Simulation summary

La₂Pt₃AuSi₄ (space group No. 38) was studied in PET-OMat-S (machine-learned potential), where its bulk modulus equals 120 GPa. Li2CaAg3 (space group P-3m1) was studied in PET-OMat-S (machine-learned potential), where its bulk modulus equals 37 GPa.